{"compound": "ZnO", "system": "N substituting for O, charge 0, spin 1/2, about Cs symmetry, nucleus: O with 4 Zn at 1.98 to 1.99 Å, 3.14 Å from the atom with the most spin", "method": "HSE06 hybrid DFT", "remark": "its structure isn't quite that of the measured centre", "principal component of A(¹⁷O) with the smallest absolute value [MHz]": -4.08, "¹⁷O principal hyperfine coupling constant (middle by magnitude) [MHz]": -4.13, "largest-magnitude principal value of the ¹⁷O hyperfine tensor [MHz]": -28.3, "core-polarization contribution to the ¹⁷O isotropic hyperfine coupling constant [MHz]": 6.88}
{"compound": "gas-phase oxidative addition Ir(MeCp) + CH3CH2I → Ir(C2H5)(MeCp)I", "method": "PW6B95-D3(BJ)//ωB97X-D3(BJ)", "remark": "the same calculation in ωB97M-V missed its lab check on transition metals' reaction enthalpies; strong spin-orbit coupling is left out", "ΔHr(T = 298 K) [kJ/mol]": -383.8}
{"compound": "amorphous In-Ga-Zn oxide (In:Ga:Zn = 3:2:1)", "system": "In atom (bonded to 6 O at 2.17 to 2.29 Å), defect-free, quenched sample 1", "method": "LAK on r2SCAN geometries", "remark": "such values missed their lab check, which had only other elements; a learned potential made the glass; the sign means little, as η is near 1", "quadrupole coupling constant C_Q of ¹¹⁵In [MHz]": 79}
{"compound": "alpha-Al2O3", "system": "Ni in an interstitial position, atoms exchanged with reservoirs of the pure elements", "method": "rev-vdW-DF2 with HSE06 band edges", "remark": "a lower state may be missing; not checked against measurements", "formation energy with the Fermi level at midgap [eV]": 6.05, "ground-state defect charge for EF − EV = Eg/2 [e]": 2}
{"compound": "gaseous MoH(O)(BH2O)Cl2", "method": "ωB97X-D3(BJ)", "permanent dipole moment [D]": 1.39}
{"compound": "the reaction N2H4* + F* → NH2NH* + HF* on Mo(111)", "method": "r2SCAN+rVV10//rev-vdW-DF2", "remark": "not checked against measurements", "reaction energy E_rxn, non-interacting separate adsorbates [eV]": 0.31}
{"compound": "P21/c monoclinic phase of ZrO2 with Be dopants at 6.25% of cation sites and charge-neutralizing O vacancies at 3.12% of sites", "system": "cell and ions relaxed to zero stress, single Zr30Be2O62 SQS cell", "method": "r2SCAN meta-GGA", "remark": "not checked against measurements", "E − E_Pca2_1 [meV per formula unit]": -57.1}
{"compound": "rutile NbO2", "space_group": "P42/mnm", "system": "r2SCAN structure", "method": "r2SCAN + Boltzmann transport with a constant mean free path", "remark": "this method missed its lab check; the lattice has imaginary phonons at 295 K in one or more functionals; so anisotropic that a polycrystal's value can lie far from the mean", "apparent Hall density at T = 295 K based on the magnitude of the average RH [×10²² cm⁻³]": 4.02, "295 K Hall mobility per nm of MFP [cm²/Vs]": 1.36}
{"compound": "coherent epitaxial Hf layer on the clean TiN(111) surface with Ti as the outermost substrate layer", "method": "RPBE", "remark": "the same calculation in r2SCAN+rVV10 missed its lab check on wetting; the slab's magnetism may be an artefact", "formation energy per atom of monolayer 1 relative to the unstrained bulk metal (negative = wetting) [eV]": 0.00, "formation energy per atom of monolayer 2 relative to the unstrained bulk metal [eV]": 0.22, "formation energy per atom of monolayer 3 relative to the unstrained bulk metal [eV]": 0.22, "Δγ = (EML/sub − E_sub − N E_bulk)/A [J m-2]": 0.00, "mean adatom binding energy in the first ML, gas-phase atom reference (positive = bound) [eV]": 5.89}
{"compound": "amorphous 1:3:6 indium-gallium-zinc oxide", "system": "Ga atom (bonded to 4 O; 3.20 Å from the defect) at interstitial H (charge -1; as a hydroxyl; nearest metals Ga at 2.3 Å, Zn at 2.4 Å, Zn at 2.7 Å, Zn at 2.8 Å and In at 3.0 Å)", "method": "HSE06 on r2SCAN geometries", "remark": "such values missed their lab check; a learned potential made the glass; metals trap two of the electrons, and in HSE06 such forms are almost never as stable as charge +1", "⁷¹Ga NMR quadrupolar coupling parameter C_Q [MHz]": 22.6}
{"compound": "reaction Mo((CH3)3CN)2(N(CH3)2)2* → Mo((CH3)3CN)2(CH3NCH2)(N(CH3)2)* + H* on Si-terminated tetragonal MoSi2(112)", "method": "r2SCAN+rVV10//rev-vdW-DF2", "remark": "this method puts whole depositions too far uphill", "reaction energy E_rxn, non-interacting separate adsorbates [eV]": -0.03}
{"compound": "H2 on hydroxylated m-HfO2(-111) (2.3 terminal OH, 2.3 bridging OH, 2.3 H2O per nm²)", "system": "non-dissociative adsorption, θ = 0.76 nm⁻²", "method": "HSE06-D3//r2SCAN+rVV10", "remark": "not checked against measurements", "adsorption energy E_ads (negative = exothermic) [eV]": -0.15}
{"compound": "bare Ru(0001) versus methylated amorphous SiO2 (a model of SiOCH), with 2.8 Si-CH3 and 1.4 OH per nm²", "system": "initial uptake of (benzene)(1,3-cyclohexadiene)ruthenium after the inhibitor aniline (100 Pa; a layer with a one-molecule gap in each cell wherever it stays), precursor at 10 Pa", "method": "transition-state theory on optB88-vdW//r2SCAN+rVV10 (no better than guessing on published processes)", "remark": "r2SCAN+rVV10 missed its lab check on sticking probabilities; first steps on ideal surfaces, not a film's selectivity; one patch of a glass that a learned potential made; the limits are for a further step that takes 1 s or no time; the slab may have a lower form; this approach missed its lab check on selectivity; uptake on Ru(0001) may be too high; uptake on SiOCH is rough", "lower limit of log10 of the uptake-rate ratio Ru(0001)/SiOCH at 150 °C": 7.2, "lower limit of log10 of the uptake-rate ratio Ru(0001)/SiOCH at 250 °C": 7.1, "lower limit of log10 of the uptake-rate ratio Ru(0001)/SiOCH at 350 °C": 6.9, "upper bound for the uptake rate on Ru(0001) relative to that on SiOCH, as log10, at 150 °C": 10.0, "upper bound for the uptake rate on Ru(0001) relative to that on SiOCH, as log10, at 250 °C": 11.8, "upper bound for the uptake rate on Ru(0001) relative to that on SiOCH, as log10, at 350 °C": 13.1}
{"compound": "pristine TiN(100)", "system": "surface Ti atom (bonded to 5 N, and to O of the adsorbate; 0.1 Å above the adsorbate-free surface's top heavy atom) beside intact adsorbed NO, areal coverage of 0.86 per square nanometer", "method": "PBEsol ΔSCF on r2SCAN+rVV10 geometries", "remark": "its lab check passed, but had no case like this", "ΔEB(Ti 2p3/2) relative to the substrate line [eV]": 0.42}
{"compound": "a-WO3 with 4.1 OH/nm² (W native oxide model)", "system": "reaction [C2H3O2]* + Ru(EtCp)2 → EtCp* + [C2H3O2]Ru(EtCp) (Ru(EtCp)2 = bis(ethylcyclopentadienyl)ruthenium) at a full inhibitor layer of acetic acid (bound by AcOH + OH* → C2H3O2* + H2O; 3.4 per nm²), less one molecule per cell,, slab cell with a surface area of 1.46 nm²", "method": "r2SCAN+rVV10", "remark": "not checked against measurements; may be too low, as electrons probably enter the slab's coarsely sampled conduction band; one patch of a glass that a learned potential made", "energy of the separated products relative to the separated reactants [eV]": 2.94}
{"compound": "bare W(110)", "system": "reaction HfCl4 → HfCl3* + Cl* at a full inhibitor layer of 1-hexyne (bound by BuCCH → C6H9* + ½ H2; 5.4 per nm²), less one molecule per cell,, 1.48 nm² cell, gas at 10 Pa", "method": "transition-state theory on r2SCAN+rVV10", "remark": "not checked against measurements; from a constrained structure, not a true saddle; other bonds change too; the top may be a constrained point on the way into the layer; with estimated vibrations", "log10 kr (reverse reaction, kr in s⁻¹) at 250 °C": 1.3}
{"compound": "NH2 adsorbate on TaSi2(10-12), Si-terminated", "method": "optB88-vdW//rev-vdW-DF2", "remark": "the same calculation in rev-vdW-DF2 missed its lab check", "E_form using NH3 gas and H2 gas as references [eV]": -1.24}
{"compound": "amorphous Si3N4 film surface with NH2 and NH site densities of 4.3 and 4.3 nm⁻², respectively", "system": "reaction N-H* + MoO2Cl2 → N-MoO2Cl* + HCl at a full inhibitor layer of dichlorodimethylsilane (bound by SiMe2Cl2 + H* → SiC2H6Cl* + HCl; 2.6 per nm²), slab cell with a surface area of 1.16 nm²", "method": "optB88-vdW//r2SCAN+rVV10", "remark": "not checked against measurements; its edge-sharing tetrahedra may be unusually reactive; one patch of a glass that a learned potential made; the slab has a lower form", "saddle-point energy relative to the isolated reactants [eV]": 0.48, "activation barrier from the adsorbed state [eV]": 1.25, "reaction energy from the separated reactants to the adsorbed products [eV]": 0.04, "energy of the separated products relative to the separated reactants [eV]": 0.30}
{"compound": "wurtzite CoO(0001) with 5.7 bridging OH per nm² (a model of native cobalt oxide)", "system": "reaction Ru(tmm)(CO)3 → C7H5O3Ru* + H* (by C-H scission, and then H2O leaves to the gas, taking the surface's OH with it; Ru(tmm)(CO)3 = tricarbonyl(trimethylenemethane)ruthenium), surface cell area 1.40 nm², p = 10 Pa", "method": "transition-state theory on HSE06-D3(BJ)//r2SCAN+rVV10", "remark": "r2SCAN+rVV10 missed its lab check on sticking probabilities; a lower path may exist; an upper limit; with estimated vibrations", "log10 of the net turnover frequency in s⁻¹ at 150 °C, neglecting competing reactions": -10.5, "log10 of the net turnover frequency in s⁻¹ at 250 °C, neglecting competing reactions": -7.9, "log10 of the net turnover frequency in s⁻¹ at 350 °C, neglecting competing reactions": -6.2, "log10 of the net turnover frequency in s⁻¹ at 450 °C, neglecting competing reactions": -4.9}
{"compound": "m-ZrO2(-111), initially bare, θ(HCl) = 6.8 nm⁻²", "system": "A = 1.33 nm² per surface cell", "method": "r2SCAN+rVV10", "remark": "a rebuilt layer, which a real surface needn't reach; from a provisional projection", "average ICOHP of the Cl-Zr bonds for added Cl coordinated to 1 Zr [eV]": -3.52, "mean Cl-Zr bond order (ICOBI) for added Cl bonded to 1 Zr": 0.59}
{"compound": "freestanding Hf0.5Zr0.5O2 membrane with (-101) faces and 8 cation layers, derived from the monoclinic P21/c polymorph", "system": "alternating Hf and Zr planes, 3 NH3 adsorbed per 35 Å² cell on each surface", "method": "r2SCAN+rVV10", "remark": "not checked against measurements", "(d_1,2 − d_bulk)/d_bulk for cation planes numbered from the surface (mean over both sides of the slab) [%]": -4.3, "(d_2,3 − d_bulk)/d_bulk for cation planes numbered from the surface (mean over both sides of the slab) [%]": 2.8, "(d_3,4 − d_bulk)/d_bulk for cation planes numbered from the surface (mean over both sides of the slab) [%]": 0.7, "(d_4,5 − d_bulk)/d_bulk for cation planes numbered from the surface (mean over both sides of the slab) [%]": 0.4}
{"compound": "C2H6 adsorbate on Al3Ta(110), Al-terminated", "method": "detailed balance with unit sticking on optB88-vdW//rev-vdW-DF2", "remark": "the same calculation in rev-vdW-DF2 missed its lab check on binding energies", "desorption rate constant at 200 °C, log10(k/s⁻¹)": 11.4, "desorption rate constant at 300 °C, log10(k/s⁻¹)": 11.7, "desorption rate constant at 400 °C, log10(k/s⁻¹)": 11.9}
{"compound": "Mn–Pd pair (neutral atoms, isolated)", "system": "lowest state found, E(AB) − E(A) − E(B)", "method": "scalar-relativistic Hartree-Fock", "remark": "not checked against measurements", "E_int at R = 0.6 Å [eV]": 1015.3, "E_int at R = 0.7 Å [eV]": 555.7, "E_int at R = 0.8 Å [eV]": 320.4, "E_int at R = 0.9 Å [eV]": 193.8, "E_int at R = 1 Å [eV]": 121.5, "E_int at R = 1.1 Å [eV]": 78.43}
{"compound": "gaseous MoCl4(NH2)", "system": "name: amidotetrachloromolybdenum", "method": "CCSD(T)//ωB97X-D3(BJ)", "remark": "not checked against measurements", "AIE [eV]": 8.90, "VEA [eV]": 3.43, "adiabatic electron affinity [eV]": 3.77, "vertical electron detachment energy of the anion [eV]": 3.91}